formula, symmetry, method, result
AgGa5Te8, C2, r2SCAN+rVV10, stiffness coefficient c46 -0.1 GPa
Ba2TiO3F, P4/nmm, r2SCAN+U, conduction-band effective mass 1.00 m₀